Calculated properties

SevenNet-l3i5+D3(BJ) (machine-learned potential) predicts that Al1 Ga3 N3 P1 (R3m, No. 160) (remark: without LO-TO splitting) has a highest Γ-point phonon frequency of 572 cm-1.